Simulation summary

When scandium- and chlorine-doped TiO2 anatase (1 Sc in place of titanium and 1 Cl in place of oxygen in 8 formula units) (most stable configuration found, fully relaxed cell, Cm symmetry, parent anatase axes a ≤ b) is calculated with DFT-LDA (remark: the same calculation in r2SCAN+rVV10 missed its lab check; functionals give different space groups; the cell is polar, so this may be a frozen ferroelectric's response), the soft-mode frequency along a is 153 cm-1, the soft-mode frequency along b is 44 cm-1, the soft-mode frequency along c is 354 cm-1, the soft-mode share of the ionic permittivity along a is 0.22, the soft-mode share of the ionic permittivity along b is 0.59 and the soft-mode share of the ionic permittivity along c is 0.41.
When the reaction NH3* + O* → NH2* + OH* on Si-terminated PtSi(011) (axes b < a < c) is calculated with harmonic transition-state theory on rev-vdW-DF2 (remark: this method missed its lab check on barriers; no saddle, as the path falls straight to the products), the log10 of the backward rate constant in s⁻¹ (300 °C, per site at unit coverages) is 2.3.
When anatase TiO2 ((101) film at -2% biaxial strain, space group C2/m, the ideal anatase cell's axes) is calculated with DFT-LDA (remark: not checked against measurements), the lattice constant a is 3.783 Å, the lattice constant b is 3.667 Å, the lattice constant c is 9.382 Å, the volume per formula unit is 32.52 Å³ and the largest deviation of a cell angle from 90° is 2.4 degrees.
When *CH3C(O)O + *O → *CH2C(O)O + *OH on Ir(111) is calculated with RPBE//rev-vdW-DF2, the activation barrier from the separately adsorbed reactants is 1.94 eV.
We ran LAK on r2SCAN geometries on an O atom (bonded to 1 In and 4 Zn; to 1 In and 3 Zn without the defect; 3.31 Å from the defect) at an O vacancy holding one H (charge -1; as H on metal; the missing O was bonded to 1 In and 2 Zn; nearest metals Zn at 1.9 Å, Zn at 2.2 Å, In at 2.4 Å, In at 2.8 Å and Zn at 3.1 Å) in amorphous In-Ga-Zn oxide (In:Ga:Zn = 2:1:3) (remark: such values missed their lab check; a learned potential made the glass; it may ionize in a larger cell; metals trap two of the electrons, and in HSE06 such forms are almost never as stable as charge +1) and found that its quadrupole coupling C_Q of ¹⁷O is -1.85 MHz.
When the gas-phase dissociation BiI2 → BiI + I is calculated with r2SCAN-D4//ωB97X-D3(BJ) (remark: not checked against measurements), the bond dissociation energy at 0 K is 1.75 eV.
We ran PBE0-D3(BJ) on the gas-phase reaction W(NEt2)5 → W(NEt2)4 + NEt2 (remark: not checked against measurements) and found that its bond dissociation enthalpy at 298 K is 155.6 kJ/mol and its reaction entropy at 298 K and 1 bar is 250 J/(mol K).
We ran B2GP-PLYP-D3(BJ)//ωB97X-D3(BJ) on the gas-phase dissociation HfCp2(OH)2 → HfCp(OH)2 + Cp (remark: not checked against measurements) and found that its bond dissociation energy at 0 K is 3.84 eV.
We ran PBE0-D3(BJ)/SMD//B3LYP-D4 on the H3PO4-aided reaction of Si(NH2)3-N(SiH3)2 (SiN cluster model) with liquid water to break the Si-N bond (microsolvated by 3 extra waters, 1 mol/L etchant, associative route) (remark: this method missed its lab check; in ωB97M-V/SMD it lies below a neighboring minimum, so is no barrier from that side) and found that its Gibbs energy of the third transition state relative to the separated reactants (H transfer, 25 °C) is -58.4 kJ/mol.
When the band of the bend of OH bonded to Si (mixed with the Si-O stretch of OH bonded to Si; motion of the slab's own bonds; the higher in wavenumber of 2 such; one mode per cell) at the reacting site before the step O-H* + SiHCl3 → O-SiHCl2* + HCl on a-SiO2 (4.1 OH/nm²) (1.5 nm² per periodic cell) is calculated with r2SCAN+rVV10 (remark: one small patch, and a learned potential made the glass; less sure, as it couples to atoms that were held), the share of the named motion in the band is 61 %.
When the (100) 180° DW in polar Pca21-phase ZrO2 (tetragonal pattern kept, polar layers shifted by half a cell, +1% biaxial strain perpendicular to the polar axis) is calculated with HSE06 on r2SCAN+rVV10 geometries (remark: not checked against measurements), the wall energy is 216.2 mJ/m².
When the reaction Ru(dmbd)(CO)3* → Ru(CO)3* + dmbd* on Ru(0001) precovered with 0.6 dmbd per nm² (1.59 nm² cell, dmbd: 2,3-dimethylbutadiene) is calculated with r2SCAN+rVV10//rev-vdW-DF2 (remark: the same calculation in rev-vdW-DF2 missed its lab check on clean surfaces' barriers; DFT didn't follow the whole path), the energy of the transition state relative to the gas-phase reactant is -2.85 eV.
When an ordered monolayer of the carboxylic acid C7H6O2 (R-COOH → RCOO* + ½ H2, R = phenyl) on (100) face of bare copper (5.26 molecules/nm², 2 per cell) is calculated with optB88-vdW on rev-vdW-DF2 geometries (remark: not checked against measurements), the reaction energy per molecule (from the uncoated surface and the gas, negative if favourable) is -1.49 eV.
When the gas-phase reaction TiF4(PH3) → TiF4 + PH3 is calculated with r2SCAN-D4//PBE0-D3(BJ) (remark: not checked against measurements), the bond dissociation enthalpy at 298 K is 20.7 kJ/mol.
When the aqueous oxidation of the Si-Si bond of Si(OH)3-SiH2BH3⁻ (a cluster model of boron-doped silicon) by peracetic acid (single-step oxidation in 1 M etchant, 3 extra water molecules treated explicitly) is calculated with LC-ωPBE-D3(BJ)/SMD//B3LYP-D4 (remark: this method missed its lab check), the Gibbs energy of the reactant complex relative to the separated reactants (25 °C) is 16.3 kJ/mol, the Gibbs energy of the transition state relative to the separated reactants (2 Si-O bonds form, Si-Si breaks, O-O breaks and 2 H transfers, 25 °C) is 117.5 kJ/mol and the Gibbs energy of the product complex relative to the separated reactants (25 °C) is -533.0 kJ/mol.
We ran ωB97X-D3(BJ) on the transition state of the gas-phase reaction Si(CH3)3(N(CH3)2) + Si(OOH)(OSiH3)3 → Si(CH3)3(OOSi(OSiH3)3) + HN(CH3)2 (singlet path; second reactant: a molecular model of a hydroperoxide; surface modeled: silica) and found that its magnitude of the imaginary frequency is 124 cm-1 and its total Hirshfeld charge on the first reactant's atoms is 0.41 e.